| Crystal | Symmetry | Theory | Binding energy Eb of the Frohlich hole polaron [meV] | Binding energy Eb of the Frohlich electron polaron [meV] |
|---|---|---|---|---|
| ordered CdTe0.75Se0.25 | P-43m | r2SCAN | 17 | 7 |
| NdTm3S6 | P21/m | r2SCAN | 61 | 57 |
| SrTaSbO6 | P-31c | r2SCAN | 452 | 200 |
| BaSrMgTeO6 | F-43m | r2SCAN | 263 | 122 |
| IrSiS | P21/c | r2SCAN | 9 | 16 |
| α-MgSO4 | - | r2SCAN | 378 | 176 |
| CaIn2O4 | Fd-3m | r2SCAN | 292 | 88 |
| Ca2GeO4 | Pnma | r2SCAN | 458 | 135 |
| Ba3TeSe2 | Immm | r2SCAN | 48 | 41 |
| GaAl2As3 | Cc | r2SCAN | 11 | 9 |
| ordered ZnSe0.5S0.5 | P3m1 | r2SCAN | 35 | 17 |
| ordered Mg0.5Zn0.5Te | I-42d | r2SCAN | 24 | 12 |
| MgSiAsP | Cc | r2SCAN | 14 | 13 |
| ordered In0.125Ga0.875N | Cm | r2SCAN | 103 | 35 |
| ZnTiF6 | R-3 | r2SCAN | 468 | 851 |
| Tl2SiSe3 | P-1 | r2SCAN | 32 | 25 |
| Mg3V2O8 | Cmce | r2SCAN | 359 | 484 |
| Y3InO6 | R-3 | r2SCAN | 406 | 121 |
| ordered ZnTe0.125Se0.875 | F-43m | r2SCAN | 24 | 11 |
| CdSiP2 | I-42d | r2SCAN | 10 | 10 |
| 3R-MoSe2 | R3m | r2SCAN | 1 | 1 |
| CaTa4O11 | P6322 | r2SCAN | 350 | 456 |
| Sr2CaO3 | P-3m1 | r2SCAN | 262 | 153 |
| stannite Cu2CdGeS4 | - | r2SCAN | 19 | 8 |